Simulation summary

r²SCAN, of the electrons alone, at long wavelengths gives zircon scandium vanadate a birefringence of 0.186 and a RI of 2.161.
r²SCAN, of the electrons alone, at long wavelengths predicts that KBeF3 (potassium trifluoroberyllate) in Cmc2_1 has a birefringence of 0.006 and a RI of 1.354.
r²SCAN, of the electrons alone, at long wavelengths gives Ba2GeP2 in P2_1/c a birefringence of 0.251 and a RI of 3.080.
Measurements on Na2SiO3 (Cmc21) find a refractive index of 1.52 (orthorhombic, single listed value). r²SCAN, of the electrons alone, at long wavelengths predicts that Na2SiO3 in Cmc21 has a birefringence of 0.014 and a RI of 1.528.
r²SCAN, of the electrons alone, at long wavelengths gives PbBrF (lead fluorobromide) in P4/nmm a birefringence of 0.200 and a RI of 2.217.
Measurements on PbClF (P4/nmm) find a refractive index of 2.15 (single crystal, at 420 nm). r²SCAN, of the electrons alone gives PbClF in P-62m a birefringence of 0.096 and a RI of 2.147.
HSE06, of the electrons alone, at long wavelengths predicts that H2LaLiO3 in P2_1 has a birefringence of 0.108 and a RI of 1.710.
r²SCAN, of the electrons alone gives KLi5Se3 in P3m1 a birefringence of 0.012 and a RI of 2.063.